Computed values

A Co-on-Sn substitution in cassiterite (SnO2) (charge 0, spin 1/2, about D2h symmetry, nucleus: Sn with 6 O at 2.05 to 2.08 Å, 3.15 Å from the atom with the most spin, mean of 2 alike) was studied in DD-PBE0 on HSE06 geometries (remark: the isotropic part lacks core polarization), where its a_iso(¹¹⁹Sn) equals -17.8 MHz and its ¹¹⁹Sn dipolar hyperfine coupling T (A∥ = a_iso + 2T) equals -1.17 MHz.